Simulation summary

Q: What does DFT-r2SCAN give for the (101) surface of SrSc2O4 [Pnma]?
A: The E_surf is 1.48 J/m².

Task: estimate the DFT-r2SCAN result for the (102) surface of Sr14Nb6O29 [P1].
Answer: E_surf 0.92 J/m²

Task: estimate the r2SCAN+rVV10 result for the Hg4Te3Se (100) surface [Pmn2_1].
Answer: E_surf 0.23 J/m²

Task: estimate the DFT-PBEsol result for the CuPt5S8 (211) surface [F-43m] (remark: perhaps lowered by a distortion).
Answer: E_surf 0.84 J/m²